Simulation summary

We ran HSE06 on calcium replacing lanthanum paired with silicon replacing aluminum in rhombohedral LaAlO3 (R-3c, #167) and found that its (+/0) level relative to the valence band maximum is 0.15 eV and its (+/0) level's depth below the conduction band minimum is 5.31 eV.

We ran r2SCAN on recoil-free γ-ray resonance absorption by gold-197 in orthorhombic Ba6Au2P (Pnnm, #58) and found that its gold quadrupole splitting Δ is 0.70 mm/s, its Vzz(Au) is 6.61 ×10²¹ V/m² and its η of the EFG at Au is 0.02.

When wittichenite (BiCu3S3) is calculated with r2SCAN, the m*_pol (electron) is 0.86 mₑ.

When Y5AuSe4 (I4/m) is calculated with r2SCAN, the Vzz(Au) is -16.2 ×10²¹ V/m², the η of the EFG at Au is 0.00, the Au quadrupolar coupling constant CQ (absolute value) is 214 MHz and the highest zero-field quadrupole resonance frequency of the Au nuclei is 107 MHz.

We ran r2SCAN+rVV10 on Rb2Au2TiS4 (P42/mcm) and found that its Au quadrupolar coupling constant CQ (absolute value) is 145 MHz and its highest zero-field quadrupole resonance frequency of the Au nuclei is 73.4 MHz.

We ran r2SCAN+SOC on tetragonal Eu2TeF2 (I4/mmm, #139) and found that its MCA constant is -3.01 MJ/m³ and its magnetic anisotropy energy (MAE) is -1.0 meV per magnetic atom.

When the hexagonal KSnAs (10-10)/cubic CsPbCl3 (100) interface is calculated with r2SCAN+rVV10 with HSE06 band edges (remark: this method missed its lab check), the conduction band offset Ec(KSnAs) − Ec(CsPbCl3) is 0.46 eV.

We ran r2SCAN on chalcopyrite Ga0.5Al0.5N (remark: signs depend on the cell's orientation) and found that its Pockels tensor component r63 (electronic part) is -0.43 pm/V and its Pockels tensor component r41 (electronic part) is -0.43 pm/V.